Computed values

Within DFT (r2SCAN), AuMg4Pt2Rh (R-3m) is found to have an average QTAIM charge of Mg of 1.62 e, an average QTAIM charge of Rh of -1.33 e, an average QTAIM charge of Pt of -1.87 e and an average QTAIM charge of Au of -1.39 e.
Ba3SnAs3 (Pnma) was studied in r2SCAN+rVV10, where its average QTAIM charge of Ba equals 1.31 e, its average QTAIM charge of Sn equals 0.37 e and its average QTAIM charge of As equals -1.43 e.
LiMnO6Ru (C2) was studied in DFT (r2SCAN), where its average QTAIM charge of Li equals 0.92 e, its average QTAIM charge of Mn equals 2.00 e, its average QTAIM charge of Ru equals 2.32 e and its average QTAIM charge of O equals -0.87 e.
Within r2SCAN+rVV10, ErRb3S6Sc2 (C2/m) is found to have an average QTAIM charge of Rb of 0.79 e, an average QTAIM charge of Er of 1.97 e, an average QTAIM charge of Sc of 1.90 e and an average QTAIM charge of S of -1.36 e.
Within DFT (r2SCAN), O12P4SnZn (C2/c) is found to have an average QTAIM charge of Zn of 1.53 e, an average QTAIM charge of Sn of 1.62 e, an average QTAIM charge of P of 3.88 e and an average QTAIM charge of O of -1.55 e.
LiRh2Zn3 (Cmmm) was studied in DFT (r2SCAN), where its average QTAIM charge of Li equals 0.85 e, its average QTAIM charge of Rh equals -0.71 e and its average QTAIM charge of Zn equals 0.19 e.
Within r2SCAN+rVV10, K3Y2BiS6 (C2/m) is found to have an average QTAIM charge of K of 0.80 e, an average QTAIM charge of Y of 2.04 e, an average QTAIM charge of Bi of 1.39 e and an average QTAIM charge of S of -1.31 e.
Pd3Rh (Pm-3m) was studied in DFT (r2SCAN), where its average QTAIM charge of Rh equals 0.10 e and its average QTAIM charge of Pd equals -0.03 e.
Ta4VW3 (Pmmm) was studied in DFT (r2SCAN), where its average QTAIM charge of Ta equals 0.52 e, its average QTAIM charge of V equals 0.44 e and its average QTAIM charge of W equals -0.84 e.
Ca2Ga3InIr2 (Cm) was studied in DFT (r2SCAN), where its average QTAIM charge of Ca equals 1.39 e, its average QTAIM charge of Ir equals -1.62 e, its average QTAIM charge of In equals 0.11 e and its average QTAIM charge of Ga equals 0.11 e.
Sr3NiTc2O9 (P-3m1) was studied in r2SCAN+U, where its average QTAIM charge of Sr equals 1.65 e, its average QTAIM charge of Ni equals 1.40 e, its average QTAIM charge of Tc equals 2.31 e and its average QTAIM charge of O equals -1.22 e.
Within DFT (r2SCAN), InPd2Tb2 (P4/mbm) is found to have an average QTAIM charge of Tb of 1.55 e, an average QTAIM charge of Pd of -1.30 e and an average QTAIM charge of In of -0.49 e.
Ag2La3Pd (Cmmm) was studied in DFT (r2SCAN), where its average QTAIM charge of La equals 1.32 e, its average QTAIM charge of Pd equals -1.61 e and its average QTAIM charge of Ag equals -1.17 e.
Within DFT (r2SCAN), CIrRh2Y (P4/mmm) is found to have an average QTAIM charge of Y of 1.77 e, an average QTAIM charge of Rh of -0.26 e, an average QTAIM charge of Ir of -0.42 e and an average QTAIM charge of C of -0.82 e.
Within r2SCAN+U, Nb2O6U (C2/m) is found to have an average QTAIM charge of U of 2.70 e, an average QTAIM charge of Nb of 2.43 e and an average QTAIM charge of O of -1.26 e.
Within DFT (r2SCAN), In3Nb12Pd (Pmmm) is found to have an average QTAIM charge of Nb of 0.33 e, an average QTAIM charge of Pd of -1.49 e and an average QTAIM charge of In of -0.80 e.
La3Mg4In4 (Immm) was studied in DFT (r2SCAN), where its average QTAIM charge of La equals 1.32 e, its average QTAIM charge of Mg equals 1.33 e and its average QTAIM charge of In equals -2.31 e.
Within r2SCAN+rVV10, AsGe3La8Te4 (R-3m) is found to have an average QTAIM charge of La of 1.58 e, an average QTAIM charge of Ge of -1.88 e, an average QTAIM charge of As of -1.75 e and an average QTAIM charge of Te of -1.32 e.
N3Sn3Y4Zr2 (C2/c) was studied in DFT (r2SCAN), where its average QTAIM charge of Y equals 1.62 e, its average QTAIM charge of Zr equals 1.53 e, its average QTAIM charge of Sn equals -1.16 e and its average QTAIM charge of N equals -2.02 e.
Within DFT (r2SCAN), HfIn4Sc3 (Pmma) is found to have an average QTAIM charge of Sc of 1.24 e, an average QTAIM charge of Hf of 0.66 e and an average QTAIM charge of In of -1.09 e.
Within r2SCAN+rVV10, Cu2GaMnTe4 (I-42m) is found to have an average QTAIM charge of Cu of 0.23 e, an average QTAIM charge of Mn of 0.92 e, an average QTAIM charge of Ga of 0.68 e and an average QTAIM charge of Te of -0.51 e.
Ca6Cu2Mg (Immm) was studied in DFT (r2SCAN), where its average QTAIM charge of Ca equals 1.11 e, its average QTAIM charge of Mg equals -2.06 e and its average QTAIM charge of Cu equals -2.31 e.
LaPu2Te6Tl3 (C2/m) was studied in r2SCAN+rVV10, where its average QTAIM charge of Tl equals 0.49 e, its average QTAIM charge of La equals 1.72 e, its average QTAIM charge of Pu equals 1.59 e and its average QTAIM charge of Te equals -1.06 e.
Fe2GaW (Fm-3m) was studied in DFT (r2SCAN), where its average QTAIM charge of Fe equals -0.14 e, its average QTAIM charge of W equals 0.23 e and its average QTAIM charge of Ga equals 0.05 e.
Within DFT (r2SCAN), La2Cu3ZnGe4 (P-4m2) is found to have an average QTAIM charge of La of 1.53 e, an average QTAIM charge of Cu of -0.27 e, an average QTAIM charge of Zn of 0.09 e and an average QTAIM charge of Ge of -0.59 e.
Na3LiTc2O6 (C2/m) was studied in DFT (r2SCAN), where its average QTAIM charge of Na equals 0.87 e, its average QTAIM charge of Li equals 0.90 e, its average QTAIM charge of Tc equals 2.03 e and its average QTAIM charge of O equals -1.26 e.
Hf6Sb2W (P-62m) was studied in DFT (r2SCAN), where its average QTAIM charge of Hf equals 1.02 e, its average QTAIM charge of W equals -2.46 e and its average QTAIM charge of Sb equals -1.83 e.
HfRhRuTi (F-43m) was studied in DFT (r2SCAN), where its average QTAIM charge of Hf equals 1.58 e, its average QTAIM charge of Ti equals 1.44 e, its average QTAIM charge of Ru equals -1.51 e and its average QTAIM charge of Rh equals -1.51 e.
Within DFT (r2SCAN), Hf4N2Pd (Cmcm) is found to have an average QTAIM charge of Hf of 1.56 e, an average QTAIM charge of Pd of -2.20 e and an average QTAIM charge of N of -2.01 e.
Within DFT (r2SCAN), CaIn2Sc (P4/mmm) is found to have an average QTAIM charge of Ca of 1.29 e, an average QTAIM charge of Sc of 1.36 e and an average QTAIM charge of In of -1.33 e.
Within DFT (r2SCAN), chalcopyrite-type LiN2P is found to have an average QTAIM charge of Li of 0.89 e, an average QTAIM charge of P of 3.61 e and an average QTAIM charge of N of -2.25 e.
Within r2SCAN+rVV10, C12H13Cl3N4O (P-1) is found to have an average QTAIM charge of C of 0.31 e, an average QTAIM charge of H of 0.08 e, an average QTAIM charge of O of -1.20 e, an average QTAIM charge of N of -0.73 e and an average QTAIM charge of Cl of -0.19 e.